Simulation summary

MgMn2Hg2Te5 (Cm), (010)-layered antiferromagnetic order by r2SCAN meta-GGA => volume 33.5 Å³ per atom
YTaGe (P4/nmm) by r2SCAN meta-GGA => volume 21.1 Å³ per atom
Fe3InSn2 (P6/mmm), at a pressure of 4 GPa by MACE-MPA-0 (machine-learned potential) => volume 17.4 Å³ per atom
Sn3Zn3Se4Te2 (P3m1) by PET-OMAD-S (machine-learned potential) => volume 30.6 Å³ per atom
Sc4InY2P7 (R-3m), at a pressure of 4.5 GPa by r2SCAN meta-GGA => volume 19.5 Å³ per atom
Cd4ZnSe5 (I-4), -2.4% biaxial strain in the (001) plane by SevenNet-l3i5+D3(BJ) (machine-learned potential) => volume 27.0 Å³ per atom
MoB3 (R-3m) by r2SCAN meta-GGA => volume 8.5 Å³ per atom
Sr2Ge3S8 (C2/m) by DFT (PBEsol) => volume 22.7 Å³ per atom